Simulation summary

| compound | method | remark | thermal conductivity at room temperature from Allen-Feldman theory [W/(m·K)] | coefficient of thermal diffusivity at room temperature [mm²/s] |
|---|---|---|---|---|
| amorphous Al86Ti14 oxide | r2SCAN+rVV10 | a learned potential made the glass; this method failed its lab check; its conductivities tend to be low | 1.52 | 0.597 |
| a-Al₀.₆₃Si₀.₃₂B₀.₀₅O₀.₉₅N₀.₄₇ | r2SCAN+rVV10 | a learned potential made the glass; this method failed its lab check; its conductivities tend to be low | 1.30 | 0.576 |